Simulation summary

V_O + N near the SiO2/GaN(1-100) interface (within non-crystalline SiO2, 0.7 Å from interface no. 1) was studied in HSE06 (remark: one site in one model; the defect moves or rebonds away from this site), where its net spin magnetic moment in charge state +1 equals 0.00 Bohr magnetons, its nearest-neighbour distance of the N atom (N–O), q = +1 equals 1.511 angstrom and its partial charge of the nitrogen atom from intrinsic atomic orbitals, charge state +1 equals -0.58 e.
Within HSE06, interstitial O near the interface of amorphous HfO2 on amorphous In3GaZn2O8 (5.4 Å into the amorphous In3GaZn2O8 from interface 2, bonded to 2 O at charge +2, bonded to 2 In + 1 Zn at charge -2) (remark: one site in one model) is found to have a net spin magnetic moment in charge state 0 of 0.00 Bohr magnetons, a shortest bond length of the O atom, to O, charge state 0 of 1.488 angstrom and a partial charge of the oxygen atom from intrinsic atomic orbitals, charge state 0 of -0.47 e.
Within HSE06, a near-interfacial O vacancy in the Al2O3/InP(001) heterostructure (In-terminated substrate) (0.1 Å into the amorphous Al2O3 from interface 1, the upper cation-terminated (001) face of InP against Al2O3, at a site bonded to 1 Al + 2 In) (remark: one site in one model) is found to have a net spin magnetic moment in charge state 0 of 0.00 Bohr magnetons and a shortest distance between neighbouring atoms across the vacancy, Al-In, charge state 0 of 2.78 angstrom.
Within HSE06, a regular As-As bond with added H near the interface of Al2O3 on As-terminated In0.5Ga0.5As(001) (1.2 Å into the In0.5Ga0.5As from interface 2, the lower As-terminated (001) face of In0.5Ga0.5As against Al2O3) (remark: one site in one model; the passivant doesn't stay bonded at the defect) is found to have a net spin magnetic moment in charge state +2 of 1 Bohr magnetons, a nearest-neighbour distance of the H atom (H–O), q = +2 of 0.968 angstrom, a partial charge of the hydrogen atom from intrinsic atomic orbitals, charge state +2 of 0.40 e and a highest Hirshfeld atomic spin density, on As, q = +2 of 0.68 Bohr magnetons.